First-principles data

hydrogenated amorphous silicon carbide (SiC:H) with 42% H (modelled as Si40C44H60), reaction Si-C + H2S → Si-SH + H-C of one molecule with one Si-C bond, at one 1.9 Å bond picked as typical, with the attacked Si bonded to 4 C, and the leaving C to 2 H and 2 Si at angles of 106°, 108° and 109° to the bond, with the molecule beside it, before it reacts | r²SCAN+rVV10 (remark: the glass is a bond-switching model) | separation between the Si under attack and the departing C 1.89 Å | distance between the attacked Si and the S of the molecule 5.73 Å | S–H distance (S from the molecule, H the transferred atom) 1.33 Å | C···H distance (leaving atom to transferred atom) 6.45 Å
3C-SiC [F-43m], interstitial N, net spin 1 μB at charge +2 and 0 μB at charge +1 | DD-r²SCAN (remark: the spin is unsure; a lower electronic state was found; such barriers missed their lab check, and real ones can be far lower) | classical electron capture barrier at charge +2 from the configuration coordinate diagram 1.15 eV | Marcus-theory energy barrier to electron capture, initial charge +2 1.14 eV | classical hole-capture energy barrier from the crossing of the configuration-coordinate curves, initial charge +1 0.00 eV | nonradiative hole capture barrier in the Marcus approximation, charge state +1 before capture 0.00 eV
reaction between surface-bound Ta(NH₂)I₄ and one hydrogen adatom to give Ta(NH₂)I₃ and HI, both adsorbed, on the N-terminated (101̄1) face of epsilon-phase TaN | harmonic transition-state theory on rev-vdW-DF2 (remark: this method missed its lab check on barriers; the barrier may be far too high, as the path may not begin at the reactant's lowest pose; no saddle, and the path may rise further) | log10 of the forward rate constant in site⁻¹ s⁻¹ at 200 °C and unit coverages -11.2 | log10 of the forward rate constant in site⁻¹ s⁻¹ at 300 °C and unit coverages -7.0 | log10 of the forward rate constant in site⁻¹ s⁻¹ at 400 °C and unit coverages -4.1 | 300 °C reverse rate constant per site at unit coverages, log10(k/s⁻¹) 2.9
AlTi₂N [P6₃/mmc], Mg replacing Ti (Mg(Ti)) | RPBE on r²SCAN geometries (remark: not checked against measurements) | solution energy of Mg relative to bulk Mg and bulk Ti 1.85 eV
cubic boron monoarsenide [F4̄3m], interstitial Au diffusion, path: the lowest for long-range travel, charge +1 | HSE (remark: not checked against measurements) | lowest eigenvalue of the saddle-point elastic dipole tensor relative to the orientation-averaged ground state (positive for lattice expansion) -9.2 eV | ΔP_2 (ΔP_1 ≤ ΔP_2 ≤ ΔP_3), principal values of the saddle-point elastic dipole minus the orientation-averaged ground-state dipole, positive = expansive 8.8 eV | highest principal value of the activation elastic dipole tensor (saddle point minus orientation-averaged ground state, positive for expansion) 13.4 eV
amorphous In-Ga-Zn oxide (In:Ga:Zn = 2:1:3), O atom (neighbours Zn at 1.91 Å (which has 4 O), Zn at 1.92 Å (4 O), Zn at 1.98 Å (4 O), Zn at 2.07 Å (4 O)), defect-free, quenched sample 4, 1 eV broadening, energy scale calibrated to ZnO's measured peak | r²SCAN with half a core hole (remark: not checked against measurements; a learned potential made the glass) | oxygen K-edge photoabsorption cross section at peak 1 of 2 1.10 Mb | O K-edge XAS peak cross-section (peak 2 of 2) 0.70 Mb
Hf-substituted perovskite SrZrO₃ (2 Hf on Zr sites per 8 formula units), one special quasirandom structure, stress-free, space group P21/m | r²SCAN+rVV10 (remark: not checked against measurements) | O weight at the valence band maximum (VBM) 0.95 | Zr contribution to the conduction band minimum 0.75 | Hf contribution to the conduction band minimum 0.10 | Sr contribution to the conduction band minimum 0.08 | O contribution to the conduction band minimum 0.07
one Ne atom on free-standing pristine monolayer InSe | transition-state theory on RPBE-D3(0) on r²SCAN+rVV10 geometries (remark: not checked against measurements; rough, by a factor of ten or more; no tunnelling) | log₁₀ of the per-pore translocation rate in s⁻¹ from gas at 25 °C and 1 bar -38.4 | log₁₀ of the per-pore translocation rate in s⁻¹ from gas at 400 °C and 1 bar -13.6
HCOOH* → HCO* + OH* on the Rh(111) surface with 1.9 (EtCp) nm⁻² preadsorbed, lateral cell area: 1.57 nm² | rev-vdW-DF2 (remark: not checked against measurements) | reaction energy with each species adsorbed separately -0.23 eV
aqueous conversion of [Ti(NH3)(H2O)6]⁴⁺ (capped trigonal prismatic, singlet) to [Ti(NH3)(H2O)7]⁴⁺ (square antiprismatic, singlet), water gained or lost referenced to the liquid | LC-ωPBE-D3(BJ)/SMD//B3LYP-D4 with no outer waters (remark: not checked against measurements) | standard free energy change ΔG° at 25 °C 10.3 kJ mol⁻¹
nickel monosilicide [Pnma], Ni–Si vacancy pair | r²SCAN (remark: this method missed its lab check on diffusion in compounds; the path runs obliquely to this direction) | migration barrier along the a axis 1.00 eV | activation energy for diffusion along a (formation + migration), stoichiometric crystal at 300 °C 3.38 eV
Zr substituting for one Ru atom in the first layer of the Ru(101̄0) surface | BEEF-vdW on rescaled rev-vdW-DF2 geometries (remark: the same calculation in rev-vdW-DF2 missed its lab check on pure metals) | reaction energy ΔE for host + Zr(s) → Zr-substituted host + Ru(s) -1.70 eV | segregation energy ΔE_seg referenced to a like site 4.6 Å beneath the surface (negative values favour this site) -1.21 eV
Si(100)-(2×1), with one Br on each dimer atom, one impact of a neutral 25 eV Xe atom, incident along the normal, on a line that passes 0.93 Å from Br 2.1 Å above the top and 0.70 Å from Si at the top, slab at 0 K, depths below the host's highest atom, negative above it | r²SCAN molecular dynamics (remark: one trajectory, not a mean) | projectile d_NN (t = 65 fs) 2.62 Å | projectile d_NN (t = 85.4 fs) 2.93 Å | projectile d_NN (t = 139.3 fs) 2.97 Å | projectile d_NN (t = 223.3 fs) 3.01 Å | projectile d_NN (t = 301.3 fs) 3.57 Å | projectile d_NN (t = 367.3 fs) 4.18 Å
amorphous In-Zn-O with In:Zn = 2:1, O atom (neighbours Zn at 2.04 Å (which has 4 O), In at 2.15 Å (6 O), In at 2.17 Å (5 O), In at 2.42 Å (6 O); 3.99 Å from the defect) at an O vacancy holding one H (charge +1; as H on metal; the missing O was bonded to 3 In; nearest metals In at 2.1 Å, In at 2.2 Å, In at 2.5 Å, Zn at 3.1 Å and Zn at 3.1 Å) | r²SCAN (remark: not checked against measurements; a learned potential made the glass; without the cell's charged background, about 0.2 eV higher per unit of positive charge; with the core hole its sign may differ) | initial-state oxygen 1s core-electron binding energy minus its mean value in the film without defects 0.71 eV | initial-state O 1s core-level shift (CLS) from the same atom's binding energy in the pristine structure 0.51 eV
zirconium boride [P6/mmm], interstitial Li atom (Liᵢ) | RPBE on r²SCAN geometries (remark: not checked against measurements; may not be converged with the cell's size) | heat of solution of Li from bulk lithium 5.81 eV
amorphous In-Ga-O with In:Ga = 1:1, Ga atom (bonded to 4 O at 1.83 to 1.88 Å) (the lower in coupling of 2 such), no defects, quench #6 | r²SCAN (remark: such values missed their lab check; a learned potential made the glass) | C_Q(⁷¹Ga) 22.0 MHz | η_Q 0.40
a single Al adatom at a B step (with a triangular microfacet) of Mg(0001) | r²SCAN+rVV10 (remark: this method missed its lab check on metal adatoms; the adatom is metastable, as it's lower once it enters or rearranges the surface) | E_ads(step foot) relative to the gas-phase atom (negative = exothermic) -3.168 eV
second transition state in the aqueous oxidation of the Ge-Ge bond of Ge(GeH3)(OH)F-GeH3 (a cluster model of germanium) by HO2⁻, 3 further explicit waters, etchant at 1 mol/L, multistep oxidation; at this point: Ge-O forms, Ge-Ge breaks and O-O breaks | ωB97M-V/SMD//B3LYP-D4 (remark: probably too high, as this functional overestimates saddles with a long O-O bond) | Ge–Ge(leaving group) Wiberg bond index 0.61 | IAO net charge q(Ge) of the central atom 1.11 e | leaving-germanium IAO charge 0.19 e
threefold-coordinated Si atom bonded to two Si and one O, close to the HfO₂/Si(001) interface, 0.6 Å into the Si from interface 2, the lower (001) face of Si against HfO2, total charge 0, reaction: Si• + HCl → Si-Cl + H | r²SCAN+rVV10 (remark: one path at one site in one model; the released atom ends up bonded, not free; not checked against measurements) | E_FS relative to neutral DB + HCl(g) -0.63 eV
clean C54 TiSi₂(001) surface, surface Ti atom (bonded to 8 Si, and to Br of the adsorbate; 0.1 Å above the adsorbate-free surface's top heavy atom; one of 2 alike) beside reacted SiBr4 (split into Br2Si (on Si and Ti) and 2 × Br (on Ti)), areal coverage of 0.64 per square nanometer | PBEsol ΔSCF on r²SCAN+rVV10 geometries (remark: its lab check passed, but had no case like this; the thin slab distorts; the surface is metastable, as it has a lower form; its calibration, in a metal, may not carry over; other products may be lower) | Ti 2p3/2 core-level binding energy (CLBE, Fermi-level reference, aligned to one measured peak) 454.08 eV
Mo-O bond breaking by HF(aq) in MoO₃ modeled as a MoO₂(OH)-OMoO₂OH cluster, plus 3 explicit H2O, etchant conc. 1 M, route beginning with attachment of the incoming group to the metal | PBE0-D3(BJ)/SMD//B3LYP-D4 (remark: this method missed its lab check; includes the metal's uptake of water; the metal may hold too few waters; forms with a further bridge, which can be much lower, were left out) | complexation free energy at 25 °C (reactant complex minus separated reactants) 18.3 kJ mol⁻¹ | activation free energy ΔG‡ from the isolated reactants to TS1 at 25 °C (H transfer with formation of the Mo-F bond) 38.3 kJ mol⁻¹ | Gibbs energy of the Mo–O cleavage/H-transfer transition state TS2 at 25 °C relative to the reactants at infinite separation 23.7 kJ mol⁻¹ | Gibbs free energy change from the separated reactants to the product complex at 25 °C 14.3 kJ mol⁻¹
aqueous conversion of [Co(C5H7O2)2(H2O)2] (octahedral, quartet, ligand bound by 4 carbonyl O) to [Co(C5H7O2)2] (tetrahedral, quartet, ligand bound by 4 carbonyl O), balanced by liquid water; ligand, in any protonation state: acetylacetonate | r²SCAN-D4/SMD//B3LYP-D4 with no outer waters (remark: not checked against measurements) | standard free energy change ΔG° at 25 °C 8.9 kJ mol⁻¹
gas-phase oxidative addition Mo(EtCp)2 + NH3 → MoH(EtCp)2(NH2) | ωB97X-D3(BJ) | singlet TS entropy relative to isolated reactants (T = 298 K, p = 1 bar) -179.0 J/(mol K) | ΔE_ZPE (singlet TS minus separated reactants) 2.5 kJ mol⁻¹
amorphous multicomponent oxide with In, Ga and Zn cations in a mole ratio of 3:1:1, In atom (bonded to 5 O and 1 H; to 5 O without the defect; 2.26 Å from the defect) at interstitial H (charge -1; as H on metal; nearest metals Zn at 1.6 Å, In at 2.3 Å, In at 2.6 Å, Zn at 3.7 Å and Ga at 3.7 Å) | LAK on r²SCAN geometries (remark: such values missed their lab check, which had only other elements; a learned potential made the glass; usually not the lowest form at this charge; includes a lasting rearrangement of the glass) | ¹¹⁵In NQCC (C_Q) -300 MHz